First-principles data

cubic Na2S, n-type conduction by r2SCAN with spin–orbit coupling -> largest ratio of power factor to scattering time at 300 K 2.3 ×10¹⁰ W/(m K² s), largest ratio of power factor to scattering time at 600 K 6.3 ×10¹⁰ W/(m K² s), largest ratio of power factor to scattering time at 900 K 11 ×10¹⁰ W/(m K² s)
MgCdSe2 (Cm) by r2SCAN+rVV10 and r2SCAN -> elastic modulus c46 5.6 GPa
monoclinic KLaPdO3 (No. 12), holes by r2SCAN with spin–orbit coupling (remark: The undoped crystal's own electrons and holes change the coefficient by 10 μV/K or more up to 10¹⁹ per cm³ at 600 K and up to 10²⁰ at 900 K, and the second set's often at heavier doping and lower temperature too. Those values, of which some even have their sign reversed, hang on the gap, and on giving electrons and holes the same relaxation time. r2SCAN usually makes a gap too narrow. HSE06 gives these bands a gap of 2.19 eV) -> thermopower at 300 K for a doping level of 1e+18 cm⁻³ 710 μV K⁻¹, thermopower at 300 K for a doping level of 1e+19 cm⁻³ 512 μV K⁻¹, thermopower at 300 K for a doping level of 1e+20 cm⁻³ 314 μV K⁻¹, thermopower at 300 K for a doping level of 1e+21 cm⁻³ 121 μV K⁻¹
alpha-Mg4B2S6O25 by r²SCAN -> average on-site harmonic force constant for magnesium 158 N/m, average on-site harmonic force constant for boron 490 N/m, average on-site harmonic force constant for sulfur 1305 N/m, average on-site harmonic force constant for oxygen 412 N/m
Rb2AgVSe4 (Fddd) by r2SCAN+rVV10 -> Rb root mean square displacement (1D RMSD) at 0 K 0.058 Å, Ag root mean square displacement (1D RMSD) at 0 K 0.052 Å, V root mean square displacement (1D RMSD) at 0 K 0.044 Å, Se root mean square displacement (1D RMSD) at 0 K 0.050 Å
cubic Bi2Pd2O7 (No. 227) by r²SCAN -> calculated bandgap energy 0.66 eV
AuSiF6 (P-1) by r2SCAN+rVV10 -> phonon free energy at 50 K 65 meV atom⁻¹, phonon free energy at 100 K 62 meV atom⁻¹, phonon free energy at 200 K 51 meV atom⁻¹, phonon free energy at 298 K 32 meV atom⁻¹, phonon free energy at 600 K -63 meV atom⁻¹, phonon free energy at 1000 K -244 meV atom⁻¹
orthorhombic Sr2GeO4 (No. 70) by r²SCAN -> Sr root mean square displacement (1D RMSD) at 0 K 0.041 Å, Ge root mean square displacement (1D RMSD) at 0 K 0.037 Å, O root mean square displacement (1D RMSD) at 0 K 0.061 Å